[PBE] trigonal Al4AsSb3 [P3m1, trigonal] (remark: doubtful: the gap is so narrow that the bands may be inverted): directional harmonic mean hole mass ⟨1/mh*⟩⁻¹ = 0.183 mₑ